Computed values

[r2SCAN] Au/Re interface: interfacial energy γ = 1.24 J/m², ideal work of separation = 2.39 J/m²
[r2SCAN] Rh/InGaAs2(110) interface: interfacial energy σ = -0.137 J/m²
[r2SCAN] V3Si on Si(001): interfacial energy σ = 1.24 J/m²
[r2SCAN] Ni3Si/Ge(100) interface: interfacial energy σ = 1.03 J/m²
[r2SCAN] Gd3Si5 on InAs(110): interfacial energy σ = -0.238 J/m²
[r2SCAN] Ag/Si(100) interface: interfacial energy σ = 0.939 J/m²
[r2SCAN] In/Cd2SeTe(001) interface: interfacial energy σ = 0.0976 J/m²
[r2SCAN] Tb/In2AsP(001) interface: interfacial energy σ = -3.70 J/m²
[r2SCAN] NiSi/AlSb(110) interface: interfacial energy σ = 0.926 J/m²
[r2SCAN] HfSi/GaP(110) interface: interfacial energy σ = 0.290 J/m²
[r2SCAN] CaSi/InAlAs2(001) interface: interfacial energy σ = -0.372 J/m²
[r2SCAN] Ir/BeTe(001) interface: interfacial energy σ = 1.33 J/m²
[r2SCAN] Y3Si5 on Si(111): interfacial energy σ = 0.236 J/m²
[r2SCAN] Gd on InAs(001): interfacial energy σ = -3.59 J/m²
[r2SCAN] Sb/InAs(100) interface: interfacial energy σ = 0.651 J/m²
[r2SCAN] Ir/InGaAs2(110) interface: interfacial energy σ = 0.937 J/m²
[r2SCAN] ZrC/CdS(10-10) interface: interfacial energy σ = -0.545 J/m²
[r2SCAN] Cd/GaP(110) interface: interfacial energy σ = 0.724 J/m²
[r2SCAN] Au/Ga2AsSb(001) interface: interfacial energy σ = 0.310 J/m²
[r2SCAN] Zr5Si3/CdSe(000-1) interface: interfacial energy σ = -0.692 J/m²
[r2SCAN] Ag on CdSe(10-10): interfacial energy σ = 0.387 J/m²
[r2SCAN] Na on AlSb(110): interfacial energy σ = -1.20 J/m²
[r2SCAN] Al/Ge(100) interface: interfacial energy σ = 0.821 J/m²
[r2SCAN] Re/Cd2SeTe(110) interface: interfacial energy σ = 1.55 J/m²